Formula	Symmetry	Method	Volume [Å³ per atom]
Rb$_{3}$Pu(AsO$_{4}$)$_{2}$	C2/m, No. 12	r2SCAN	18.1